First-principles data

Calculations on the gas-phase protolysis transition state [NbBr5···CH3CH(CH3)OH]‡ leading to Nb(CH3CH(CH3)O)Br4 + HBr (reaction path with spin multiplicity 1) with ωB97X-D3(BJ) yield an absolute frequency of the imaginary mode of 830 cm⁻¹ and a sum of Hirshfeld charges on the atoms of the first reactant of -0.04 e.
Calculations on the transition state of the gas-phase ligand exchange GeH4 + Al(CH3)2Cl → GeH3Cl + AlH(CH3)2 (singlet path) with ωB97X-D3(BJ) yield an absolute frequency of the imaginary mode of 232 cm⁻¹, a Ge–Al distance for the extra bond between the two reactants of 3.04 Å, a Mayer bond order (MBO) of the additional Ge–Al bond linking the reactants of 0.17 and a sum of Hirshfeld charges on the atoms of the first reactant of 0.05 e.
With ωB97X-D3(BJ), we obtain for the transition state of the gas-phase silylation Ni(CH2CHCH2)Cp + Si2Cl6 → Ni(SiCl3)Cp + SiCl3CH2CHCH2 (triplet PES) an absolute frequency of the imaginary mode of 112 cm⁻¹, a Ni–Cl distance for the extra bond between the two reactants of 2.32 Å, a Mayer bond order (MBO) of the additional Ni–Cl bond linking the reactants of 0.57, a sum of Hirshfeld charges on the atoms of the first reactant of 0.40 e and a net spin population on the first reactant fragment of 1.93.
With ωB97X-D3(BJ), we obtain for the transition state of the gas-phase ligand exchange SiH2F2 + SiH4 → SiH3F + SiH3F (reaction path with spin multiplicity 1) an absolute frequency of the imaginary mode of 223 cm⁻¹, an interatomic distance of the additional Si···Si contact between the reactants of 2.77 Å, a Si–Si Mayer bond order (additional bond between the reactants) of 0.22 and a sum of Hirshfeld charges on the atoms of the first reactant of -0.09 e.
Calculations on the transition state of the gas-phase ligand exchange Ir(EtCp)(CO)2 + AlCl3 → IrCl(CO)2 + Al(EtCp)Cl2 (2-step reaction in the singlet state, step 1) with ωB97X-D3(BJ) yield an absolute frequency of the imaginary mode of 72 cm⁻¹ and a sum of Hirshfeld charges on the atoms of the first reactant of 0.41 e.
Calculations on the transition state of the gas-phase protolysis MoOCl4 + CH3CH2OH → MoO(CH3CH2O)Cl3 + HCl (singlet path) with ωB97X-D3(BJ) yield an absolute frequency of the imaginary mode of 858 cm⁻¹ and a sum of Hirshfeld charges on the atoms of the first reactant of -0.09 e.
With ωB97X-D3(BJ), we obtain for the TS of the ligand exchange VOCl3(g) + SiH2Cl2(g) → VH(O)Cl2(g) + SiHCl3(g) (reaction path with spin multiplicity 1) an absolute frequency of the imaginary mode of 104 cm⁻¹, a V–Si distance for the extra bond between the two reactants of 2.88 Å, a Mayer bond order (MBO) of the additional V–Si bond linking the reactants of 0.27 and a sum of Hirshfeld charges on the atoms of the first reactant of -0.04 e.
With ωB97X-D3(BJ), we obtain for the transition state of the gas-phase protolysis TaCp(CO)4 + HCOOH → Ta(HCOO)(CO)4 + CpH (singlet path) an absolute frequency of the imaginary mode of 1410 cm⁻¹ and a sum of Hirshfeld charges on the atoms of the first reactant of 0.07 e.
Calculations on the transition state of the gas-phase oxidative addition Mo(EtCp)2 + H2 → MoH2(EtCp)2 (triplet PES) with ωB97X-D3(BJ) yield an absolute frequency of the imaginary mode of 668 cm⁻¹, a sum of Hirshfeld charges on the atoms of the first reactant of 0.15 e and a net spin population on the first reactant fragment of 1.95.
Calculations on the transition state of the gas-phase ligand exchange MoHCp(CO)3 + Zn(C2H5)2 → Mo(C2H5)Cp(CO)3 + ZnH(C2H5) (reaction path with spin multiplicity 1) with ωB97X-D3(BJ) yield an absolute frequency of the imaginary mode of 305 cm⁻¹, a Mo–Zn distance for the extra bond between the two reactants of 2.76 Å, a Mayer bond order (MBO) of the additional Mo–Zn bond linking the reactants of 0.30 and a sum of Hirshfeld charges on the atoms of the first reactant of 0.12 e.
With ωB97X-D3(BJ), we obtain for the transition state of the gas-phase ligand exchange Ir(acac)(cod) + TiCl4 → Ir(cod)Cl + Ti(acac)Cl3 (singlet path, step 2 of 2; acac: acetylacetonate, cod: 1,5-cyclooctadiene) an absolute frequency of the imaginary mode of 34 cm⁻¹, an Ir–Ti distance for the extra bond between the two reactants of 3.41 Å, a Mayer bond order (MBO) of the additional Ir–Ti bond linking the reactants of 0.14 and a sum of Hirshfeld charges on the atoms of the first reactant of 0.22 e.
Calculations on the second transition state in the aqueous cleavage of the Zr-N bond of ZrF3-NHZr(OH)3 (a cluster model of the oxidised surface of a nitride of Zr) by F⁻ (3 further explicit waters, etchant at 1 mol/L, a path on which the metal first binds the new group; at this point: Zr-N breaks) with B3LYP-D4/C-PCM yield an imaginary-mode frequency νi (magnitude) of 78 cm⁻¹.
With ωB97X-D3(BJ), we obtain for the transition state of the gas-phase protolysis Cu(P(CH3)3)Cp + HCOOH → Cu(P(CH3)3)(HCOO) + CpH (reaction path with spin multiplicity 1) an absolute frequency of the imaginary mode of 1278 cm⁻¹ and a sum of Hirshfeld charges on the atoms of the first reactant of 0.22 e.
With ωB97X-D3(BJ), we obtain for the transition state of the gas-phase protolysis Rh(EtCp)(chd) + PH3 → Rh(PH2)(chd) + EtCpH (singlet path; EtCpH: 1-ethylcyclopentadiene, chd: 1,3-cyclohexadiene) an absolute frequency of the imaginary mode of 1248 cm⁻¹ and a sum of Hirshfeld charges on the atoms of the first reactant of 0.03 e.
With ωB97X-D3(BJ), we obtain for the transition state for the gas-phase addition reaction CrO2Cl2 + BCl3 → CrO(BCl2O)Cl3 (2-step reaction in the singlet state, step 1) an absolute frequency of the imaginary mode of 34 cm⁻¹ and a sum of Hirshfeld charges on the atoms of the first reactant of 0.10 e.
Calculations on the transition state of the gas-phase ligand exchange PtF6 + TiCl4 → PtClF5 + TiCl3F (triplet path) with ωB97X-D3(BJ) yield an absolute frequency of the imaginary mode of 120 cm⁻¹, a F–Ti distance for the extra bond between the two reactants of 2.41 Å, a Mayer bond order (MBO) of the additional F–Ti bond linking the reactants of 0.19, a sum of Hirshfeld charges on the atoms of the first reactant of -0.16 e and a net spin population on the first reactant fragment of 1.00.
With ωB97X-D3(BJ), we obtain for the transition state of the gas-phase reaction CoCp2 + Si(OH)3(Si(OH)3) → Co(Si(OH)3)Cp + Si(OH)3(cyclo[CHCHCHCHCH]) (doublet path, step 1 of 2; second reactant: a molecular model of an oxygen vacancy, which is an Si-Si bond; surface modeled: silica) (remark: another of the model's groups binds in the highest saddle, which may lie too low) an absolute frequency of the imaginary mode of 163 cm⁻¹, a Co–Si distance for the extra bond between the two reactants of 2.63 Å, a Mayer bond order (MBO) of the additional Co–Si bond linking the reactants of 0.34, a Co–O distance for the extra bond between the two reactants of 2.20 Å, a Mayer bond order (MBO) of the additional Co–O bond linking the reactants of 0.29 and a sum of Hirshfeld charges on the atoms of the first reactant of -0.05 e.
With ωB97X-D3(BJ), we obtain for the transition state of the gas-phase abstraction Co(EtCp)2 + H → Co(cyclo[C(CHCH3)CHCHCHCH])(EtCp) + H2 (triplet path) an absolute frequency of the imaginary mode of 1362 cm⁻¹, a sum of Hirshfeld charges on the atoms of the first reactant of 0.04 e and a net spin population on the first reactant fragment of 1.49.
Calculations on the transition state of the gas-phase protolysis SiHBr3 + H2 → SiH2Br2 + HBr (singlet path) with ωB97X-D3(BJ) yield an absolute frequency of the imaginary mode of 825 cm⁻¹, a Si–H distance for the extra bond between the two reactants of 1.79 Å, a Mayer bond order (MBO) of the additional Si–H bond linking the reactants of 0.23 and a sum of Hirshfeld charges on the atoms of the first reactant of -0.11 e.
Calculations on the HfO2 model cluster Hf(OH)2F-OHf(OH)3 at the third transition state of its hafnium–oxygen bond cleavage by H3PO4 in aqueous medium (3 further explicit waters, etchant at 1 mol/L, a path on which the metal first binds the new group; at this point: Hf-O breaks) with B3LYP-D4/C-PCM yield an imaginary-mode frequency νi (magnitude) of 46 cm⁻¹.
Calculations on TS(SiH2I2 + Br → SiHI2 + HBr, gas-phase abstraction) (S = 1/2 pathway) with ωB97X-D3(BJ) yield an absolute frequency of the imaginary mode of 1126 cm⁻¹, a Si–Br distance for the extra bond between the two reactants of 3.39 Å, a Mayer bond order (MBO) of the additional Si–Br bond linking the reactants of 0.17, a sum of Hirshfeld charges on the atoms of the first reactant of 0.16 e and a net spin population on the first reactant fragment of 0.59.
Calculations on the activated complex in the gas-phase protolytic reaction between GeCl4 and HBr that yields GeBrCl3 and HCl (reaction path with spin multiplicity 1) with ωB97X-D3(BJ) yield an absolute frequency of the imaginary mode of 488 cm⁻¹ and a sum of Hirshfeld charges on the atoms of the first reactant of 0.02 e.
Calculations on the activated complex in the gas-phase protolytic reaction between WO2ClI and HI that yields WO2I2 and HCl (reaction path with spin multiplicity 1) with ωB97X-D3(BJ) yield an absolute frequency of the imaginary mode of 640 cm⁻¹ and a sum of Hirshfeld charges on the atoms of the first reactant of -0.17 e.
With ωB97X-D3(BJ), we obtain for the transition state of the gas-phase ligand exchange B(CH2CH3)(CH3)2 + Zn(C2H5)2 → B(CH2CH3)2(CH3) + Zn(C2H5)(CH3) (singlet path, step 1 of 2) an absolute frequency of the imaginary mode of 210 cm⁻¹ and a sum of Hirshfeld charges on the atoms of the first reactant of -0.16 e.
Calculations on the InAs model cluster In(OH)2(H2O)-AsH2 at the third transition state of its indium–arsenic bond cleavage by HCl in aqueous medium (3 further explicit waters, etchant at 1 mol/L, its parts already together, a path on which the metal first binds the new group; at this point: In-As breaks) with B3LYP-D4/C-PCM yield an imaginary-mode frequency νi (magnitude) of 42 cm⁻¹.
Calculations on the TS of the ligand exchange WOF4(g) + Ga(CH3)3(g) → WO(CH3)F3(g) + Ga(CH3)2F(g) (reaction path with spin multiplicity 1) with ωB97X-D3(BJ) yield an absolute frequency of the imaginary mode of 74 cm⁻¹ and a sum of Hirshfeld charges on the atoms of the first reactant of -0.27 e.
With ωB97X-D3(BJ), we obtain for the transition state of the gas-phase abstraction Pt(CH3)3Cp + NH2 → Pt(CH2)(CH3)2Cp + NH3 (S = 1/2 pathway) an absolute frequency of the imaginary mode of 1719 cm⁻¹, a sum of Hirshfeld charges on the atoms of the first reactant of 0.09 e and a net spin population on the first reactant fragment of 0.46.
Calculations on the TS of the gas-phase ligand exchange IrCl3 + SiH3N(CH3)2 → Ir(N(CH3)2)Cl2 + SiH3Cl (reaction path with spin multiplicity 1) with ωB97X-D3(BJ) yield an absolute frequency of the imaginary mode of 128 cm⁻¹ and a sum of Hirshfeld charges on the atoms of the first reactant of -0.16 e.
Calculations on the transition state of the gas-phase protolysis TaHCp2(OH)2 + H2O → TaCp2(OH)3 + H2 (reaction path with spin multiplicity 1) with ωB97X-D3(BJ) yield an absolute frequency of the imaginary mode of 1100 cm⁻¹, a Ta–H distance for the extra bond between the two reactants of 2.05 Å, a Mayer bond order (MBO) of the additional Ta–H bond linking the reactants of 0.20 and a sum of Hirshfeld charges on the atoms of the first reactant of 0.08 e.
With ωB97X-D3(BJ), we obtain for the activated complex in the gas-phase protolytic reaction between Ta(OH)3Cl2 and H2O that yields Ta(OH)4Cl and HCl (reaction path with spin multiplicity 1) an absolute frequency of the imaginary mode of 176 cm⁻¹ and a sum of Hirshfeld charges on the atoms of the first reactant of 0.05 e.
Calculations on the TS of the ligand exchange SiF4(g) + AlI3(g) → SiF3I(g) + AlFI2(g) (reaction path with spin multiplicity 1) with ωB97X-D3(BJ) yield an absolute frequency of the imaginary mode of 82 cm⁻¹ and a sum of Hirshfeld charges on the atoms of the first reactant of -0.10 e.
With ωB97X-D3(BJ), we obtain for the transition state of the gas-phase abstraction Ru(MeCp)2 + O → Ru(cyclo[C(CH2)CHCHCHCH])(MeCp) + OH (triplet PES) an absolute frequency of the imaginary mode of 1252 cm⁻¹, a sum of Hirshfeld charges on the atoms of the first reactant of 0.12 e and a net spin population on the first reactant fragment of 0.53.